First-principles data

- amorphous InGaZnO4 (cooled at 3 K/ps), Ga atom (bonded to 4 O; 3.63 Å from the defect) at an O vacancy (charge 0; the missing O was bonded to 1 In and 2 Ga; nearest metals Ga at 1.7 Å, In at 1.9 Å, Ga at 2.4 Å, In at 3.3 Å and Ga at 3.4 Å): r²SCAN (remark: such values missed their lab check; a learned potential made the glass) quadrupole coupling C_Q of ⁷¹Ga 18.0 MHz, field-gradient asymmetry η 0.60